Calculated properties

With r²SCAN, we obtain for Au2Pt4Mg3Y3 (P-3m1) a net moment of 0.0 μB per atom.